r²SCAN+rVV10 on r²SCAN geometries gives an extra Ir atom in amorphous Ga2O3 (charge +1, Fermi level at mid-gap, mean over cells' lowest sites) (remark: not checked against measurements; a learned potential made the glass) a heat of solution relative to bulk Ir of 1.50 eV and a solution energy relative to an isolated Ir atom of -6.07 eV.

HISS predicts that the (Mg_Si + Ti_Si) complex in beta-Si3N4 (spin-polarized, total moment 1 μB at charge state +1 and 0 μB at charge state 0) has a configuration-coordinate difference ΔQ between the q = +1 and q = 0 equilibrium geometries of 1.20 amu^½ Å and a largest shift in atomic position between the relaxed +1 and 0 charge states of 0.13 angstrom.

DFT-r2SCAN predicts that the (C_O + La_Hf) complex in monoclinic HfO2 [P21/c] (charge +3, on the O site with 3 Hf at 2.04 to 2.14 Å, atom: Hf with 6 O at 2.07 to 2.22 Å and 1 C at 2.38 Å, 2.2 Å from the defect) has a Hf Bader charge q (ground state) of 2.59 e and a shift in the QTAIM atomic charge of Hf from its value in the defect-free crystal of -0.06 e.

DFT-r2SCAN gives oxygen-vacancy–hydrogen complex near the interface of an amorphous HfO2 film on amorphous InGaZn4O7 (z = 1.8 Å into amorphous HfO2, with z = 0 at interface 1) (remark: one site in one model; one charge is only metastable; the passivant doesn't stay bonded at the defect; the defect moves or rebonds away from this site; includes a wider rearrangement of the stack; the same calculation in HSE06 missed its lab check) a trap energy E_T − E_V for the +3/+2 transition, with respect to the a-InGaZn4O7 valence band of 4.47 eV.